Q: What does LDA give for cation-codoped polar orthorhombic HfO2 containing Al (6.25% of cation sites) and Nb (6.25% of cation sites) ((001) epitaxial film, biaxial strain of -2%, alloy modelled by one Hf28Al2Nb2O64 SQS, spatially uniform switching by oxygen transit through the metal planes, via Pbcm) (remark: the same calculation in r2SCAN+rVV10 missed its lab check; real films switch at far lower fields)?
A: The Ec,int from the path's maximum slope, forward direction is 17.3 MV/cm and the ideal coercive field from the steepest point of the switching energy profile, backward is 14.4 MV/cm.